First-principles data

When GeSe in Cmcm, no. 63 is calculated with r2SCAN+rVV10, the enthalpy of formation is -0.2 eV atom⁻¹. In the lab, GeSe (Pnma) shows a formation enthalpy of -0.261 eV/atom (298.15 K, fluorine combustion calorimetry).
We ran DD-RSH-CAM with spin-orbit coupling on ZnGa4Se5 in P-3m1, no. 164 and found that its calculated band gap is 1.9 eV.
When HfZrCu in I4mm, no. 107 is calculated with r2SCAN, the shear modulus is 54 GPa and the Young's modulus of elasticity is 141 GPa.
When La2YTa3O12 in C2/c is calculated with r2SCAN, the magnetic moment per atom is 0.0 μB per atom.
We ran r2SCAN on Cu5S2Cl3(100) in Cm, no. 8 and found that its γ_surf is 0.1 J m⁻².
When NaPrSnSe3 in P3m1, no. 156 (start: r²SCAN) is calculated with G₀W₀@r2SCAN (remark: 4f levels left out), the smallest direct quasiparticle gap from G0W0 on top of r2SCAN is 2.53 eV and the direct QP gap minus fundamental QP gap (G_0W_0 from r2SCAN) is 0.35 eV.
When NaGeN in P63mc, no. 186 is calculated with HSE06, the calculated band gap is 2.5 eV.
When Zn3NF3 in P-3m1 (temperature: 300) is calculated with Boltzmann equation in PET-MAD, on a structure that the potential relaxed and DFT didn't, the relative coherence contribution to the lattice thermal conductivity at 300 K (BTE, machine-learned potential) is 18.00 %, the MLIP-BTE ratio of four-phonon to total scattering for heat-conducting modes at T = 300 K is 21.0 %, the Λ50 at 300 K (phonon BTE, MLIP) is 8.0 nm, the κL along a at 300 K (MLIP, BTE) is 2.63 W m-1 K-1, the κ_lat along the b axis at 300 K from the phonon Boltzmann equation with a machine-learned potential is 2.63 W m-1 K-1 and the phonon thermal conductivity along the c axis at 300 K from the BTE with an ML potential is 1.52 W m-1 K-1.